First-principles data

| crystal | case | functional | result |
|---|---|---|---|
| first intermediate in the aqueous oxidation of the Si-Ge bond of SiH(GeH3)(OH)-GeH3 (a cluster model of SiGe) by peracetic acid | 3 further explicit waters, etchant at 1 mol/L, multistep oxidation; at this point: adduct | ωB97M-V/SMD//B3LYP-D4 | Si-Ge Wiberg bond order (bond to the leaving group) 0.87; intrinsic atomic orbital charge on the central Si 0.87 e; intrinsic atomic orbital charge on the leaving Ge 0.15 e |
| the first intermediate in the aqueous cleavage of the Si-Ge bond of SiH(GeH3)2-GeH3 (a cluster model of SiGe) by F⁻ | 3 further explicit waters, etchant at 1 mol/L, associative path; at this point: adduct | ωB97M-V/SMD//B3LYP-D4 | Si-Ge Wiberg bond order (bond to the leaving group) 0.96; intrinsic atomic orbital charge on the central Si 0.44 e; intrinsic atomic orbital charge on the leaving Ge 0.19 e; Si-F Wiberg bond order (new bond) 0.26 |
| first TS on the Si–Ge cleavage pathway for F⁻ attack on the SiGe model cluster SiH$_{2}$(GeH$_{3}$)-GeH$_{3}$ in aqueous solution | 3 further explicit waters, etchant at 1 mol/L, associative path; at this point: Si-F forms | ωB97M-V/SMD//B3LYP-D4 | Si-Ge Wiberg bond order (bond to the leaving group) 0.87; intrinsic atomic orbital charge on the central Si 0.48 e; intrinsic atomic orbital charge on the leaving Ge 0.09 e; Si-F Wiberg bond order (forming bond) 0.18 |
| first transition state for hydrolysis of the Si-Ge bond of the SiGe cluster model Si(GeH$_{3}$)(OH)$_{2}$-GeH$_{3}$ in aqueous solution | 3 further explicit waters, in pure water, associative path; at this point: Si-O forms and H transfer | ωB97M-V/SMD//B3LYP-D4 | Si-Ge Wiberg bond order (bond to the leaving group) 0.68; intrinsic atomic orbital charge on the central Si 1.30 e; intrinsic atomic orbital charge on the leaving Ge -0.07 e; Si-O Wiberg bond order (forming bond) 0.47 |
| first transition state in the aqueous cleavage of the Si-Ge bond of SiH2(GeH3)-GeH3 (a cluster model of SiGe) by water (helped by ethylenediamine) | 3 further explicit waters, etchant at 1 mol/L, associative path; at this point: Si-O forms | ωB97M-V/SMD//B3LYP-D4 | Si-Ge Wiberg bond order (bond to the leaving group) 0.99; intrinsic atomic orbital charge on the central Si 0.36 e; intrinsic atomic orbital charge on the leaving Ge 0.21 e; Si-O Wiberg bond order (forming bond) 0.15 |
| first intermediate in the aqueous cleavage of the Si-Ge bond of Si(GeH3)2F-GeH3 (a cluster model of SiGe) by water | 3 further explicit waters, in pure water, associative path; at this point: adduct | ωB97M-V/SMD//B3LYP-D4 | Si-Ge Wiberg bond order (bond to the leaving group) 0.94; intrinsic atomic orbital charge on the central Si 0.74 e; intrinsic atomic orbital charge on the leaving Ge 0.18 e; Si-O Wiberg bond order (new bond) 0.44 |
| the first transition state in the aqueous cleavage of the Si-Ge bond of SiH2(OH)-Ge(GeH3)3 (a cluster model of SiGe) by HF2⁻ | 3 further explicit waters, etchant at 1 mol/L, associative path; at this point: Si-F forms and 2 H transfers | ωB97M-V/SMD//B3LYP-D4 | Si-Ge Wiberg bond order (bond to the leaving group) 0.93; intrinsic atomic orbital charge on the central Si 0.92 e; intrinsic atomic orbital charge on the leaving Ge -0.17 e; Si-F Wiberg bond order (forming bond) 0.14 |
| SiH(GeH$_{3}$)F-GeH$_{3}$ cluster model of SiGe at the second transition state of Si–Ge bond hydrolysis by liquid water | 3 further explicit waters, in pure water, associative path; at this point: Si-Ge breaks | ωB97M-V/SMD//B3LYP-D4 | Si-Ge Wiberg bond order (bond to the leaving group) 0.14; intrinsic atomic orbital charge on the central Si 1.27 e; intrinsic atomic orbital charge on the leaving Ge -0.37 e |
| the first transition state in the aqueous oxidation of the Si-Ge bond of SiH(GeH3)(SiH3)-GeH3 (a cluster model of SiGe) by H2O2 | 3 further explicit waters, etchant at 1 mol/L, multistep oxidation; at this point: Si-O forms and 2 H transfers | ωB97M-V/SMD//B3LYP-D4 | Si-Ge Wiberg bond order (bond to the leaving group) 0.76; intrinsic atomic orbital charge on the central Si 0.37 e; intrinsic atomic orbital charge on the leaving Ge 0.02 e; Si-O Wiberg bond order (forming bond) 0.31 |
| third transition state in the aqueous oxidation of the Si-Ge bond of Si(SiH3)2(OH)-GeH3 (a cluster model of SiGe) by H2O2 | 3 further explicit waters, etchant at 1 mol/L, multistep oxidation; at this point: Ge-O forms, Si-Ge breaks, O-O breaks and 2 H transfers | ωB97M-V/SMD//B3LYP-D4 | Si-Ge Wiberg bond order (bond to the leaving group) 0.67; intrinsic atomic orbital charge on the central Si 0.72 e; intrinsic atomic orbital charge on the leaving Ge 0.10 e |
| the transition state in the aqueous oxidation of the Si-Ge bond of SiH(GeH3)2-GeH3 (a cluster model of SiGe) by H2O2 | 3 further explicit waters, etchant at 1 mol/L, one-step oxidation; at this point: Si-O forms, Ge-O forms, Si-Ge breaks, O-O breaks and 3 H transfers | ωB97M-V/SMD//B3LYP-D4 | Si-Ge Wiberg bond order (bond to the leaving group) 0.68; intrinsic atomic orbital charge on the central Si 0.53 e; intrinsic atomic orbital charge on the leaving Ge 0.19 e; Si-O Wiberg bond order (forming bond) 0.49 |
| intermediate in the aqueous oxidation of the Si-Ge bond of SiH2F-GeH3 (a cluster model of SiGe) by peracetic acid | 3 further explicit waters, etchant at 1 mol/L, multistep oxidation; at this point: adduct | ωB97M-V/SMD//B3LYP-D4 | Si-Ge Wiberg bond order (bond to the leaving group) 0.94; intrinsic atomic orbital charge on the central Si 0.96 e; intrinsic atomic orbital charge on the leaving Ge 0.15 e; Si-O Wiberg bond order (new bond) 0.37 |
| second transition state in the aqueous oxidation of the Si-Ge bond of SiH2(GeH3)-GeH3 (a cluster model of SiGe) by ClO⁻ | 3 further explicit waters, etchant at 1 mol/L, multistep oxidation; at this point: Ge-O forms, Si-Ge breaks and O-Cl breaks | ωB97M-V/SMD//B3LYP-D4 | Si-Ge Wiberg bond order (bond to the leaving group) 0.79; intrinsic atomic orbital charge on the central Si 0.60 e; intrinsic atomic orbital charge on the leaving Ge 0.17 e |
| first transition state for hydrolysis of the Si-Ge bond of the SiGe cluster model SiH(GeH$_{3}$)(OH)-GeH$_{3}$ in aqueous solution | 3 further explicit waters, in pure water, direct path with no adduct; at this point: Si-O forms, Si-Ge breaks and H transfer | ωB97M-V/SMD//B3LYP-D4 | Si-Ge Wiberg bond order (bond to the leaving group) 0.29; intrinsic atomic orbital charge on the central Si 1.15 e; intrinsic atomic orbital charge on the leaving Ge -0.31 e; Si-O Wiberg bond order (forming bond) 0.62 |
| intermediate in the aqueous cleavage of the Si-Ge bond of SiH-Ge at a corner of a ten-atom cage cut from silicon and capped with H, as on a (111) face, with Si elsewhere (a cluster model of SiGe) by OH⁻ | 3 further explicit waters, etchant at 1 mol/L, direct path with no adduct; at this point: with the bond broken and a new group on the center | ωB97M-V/SMD//B3LYP-D4 | Si-Ge Wiberg bond order (bond to the leaving group) 0.23; intrinsic atomic orbital charge on the central Si 0.62 e; intrinsic atomic orbital charge on the leaving Ge -0.33 e; Si-O Wiberg bond order (new bond) 0.62 |
| first transition state in the aqueous cleavage of the Si-Ge bond of Si(OSiH3)3-GeH3 (a cluster model of SiGe under its native oxide) by F⁻ | 3 further explicit waters, etchant at 1 mol/L, associative path; at this point: Si-F forms | ωB97M-V/SMD//B3LYP-D4 | Si-Ge Wiberg bond order (bond to the leaving group) 0.89; intrinsic atomic orbital charge on the central Si 1.54 e; intrinsic atomic orbital charge on the leaving Ge 0.17 e; Si-F Wiberg bond order (forming bond) 0.17 |